First-principles data

Within DFT-r2SCAN, PdCrO4(110) [I4_1md] (8.9 Å thick film) is found to have an electron work function of 6.58 eV.
A (010) film of Ti5TaCo6 (slab thickness ca. 12 Å, Miller indices {110} in the underlying cubic lattice, Ni substitution at the outermost Co positions) was studied in BLYP (remark: doubtful), where its electron work function equals 3.12 eV.
Cr4Fe(001) [C2/m] (9.5 Å thick film) was studied in DFT-PBEsol, where its electron work function equals 4.12 eV.
Within DFT-r2SCAN, the (100) surface of W2Mo8Cr [C2/m] (15.3 Å film) is found to have an electron work function of 4.25 eV.
Within DFT-HSE06, RuBiSb(010) [P2_1/c] (10.2 Å thick film) is found to have an electron work function of 4.60 eV.
Within MVS, YNi4P2(001) [P4_2/mnm] (7.1 Å thick film) is found to have an electron work function of 4.22 eV.
Within DFT (LDA), a neutral Y vacancy in a sheet of YSiTe3 (40-atom cell) (remark: doubtful) is found to have an electron work function of 5.91 eV.
Within DFT-r2SCAN, ordered Mg0.5Zn0.5La(110) [Fm-3m] (13.4 Å thick film) is found to have an electron work function of 3.30 eV.
LaPtPdIn(11-20) [R3m] (9.2 Å thick film) was studied in rev-vdW-DF2, where its electron work function equals 4.02 eV.
Within DFT-HSE06, ordered ScSe0.5S0.5(11-20) [P6_3/mmc] (5.5 Å thick film) is found to have an electron work function of 2.82 eV.
The (11-20) surface of Y2CuAl3 [P3m1] (6.6 Å film) was studied in BEEF-vdW, where its electron work function equals 4.05 eV.
The (110) surface of Zr4RuRh [P4/mmm] (6.9 Å film) was studied in DFT-PBEsol, where its electron work function equals 3.84 eV.